DFT results

| Crystal | Space group | System | Method | Remark | Result |
|---|---|---|---|---|---|
| CaScSe2 | P4/mmm | (110) surface, 11.2 Å film | HSE06 hybrid DFT | doubtful | density of states within about 0.2 eV of the Fermi level 0.347 states/eV per atom |
| BaPt3As | Cmcm | - | r²SCAN-L | - | density of states within about 0.2 eV of the Fermi level 0.514 states/eV per atom |
| Si$_{2}$Te$_{3}$ | P$\bar{3}$1m | two-dimensional crystal, 3 layers | MS-PBEl | - | density of states within about 0.2 eV of the Fermi level 0.340 states/eV per atom |
| MgGa | P$\bar{6}$m2 | - | rev-vdW-DF2 | - | density of states within about 0.2 eV of the Fermi level 0.360 states/eV per atom; mean Fermi velocity 12.49 10⁵ m/s |
| Hf5Fe4Ga | P4/mmm | (110) surface, 8.8 Å film | DFT (PBEsol) | - | density of states within about 0.2 eV of the Fermi level 0.835 states/eV per atom; spin polarisation near the Fermi level -20.79 %; largest spin moment on one atom 0.673 μB |
| (1 0 0) BaMg$_{2}$Ge$_{2}$ surface | I4/mmm | 4.6 Å film | r²SCAN+SOC | - | density of states within about 0.2 eV of the Fermi level 0.301 states/eV per atom |
| NbAu2 | I4/mmm | (001) surface, 12.1 Å film | HSE06 hybrid DFT | doubtful | density of states within about 0.2 eV of the Fermi level 0.596 states/eV per atom |
| TaAu$_{2}$Cu | P4/mmm | - | r2SCAN meta-GGA | - | density of states within about 0.2 eV of the Fermi level 0.504 states/eV per atom; mean Fermi velocity 6.757 10⁵ m/s |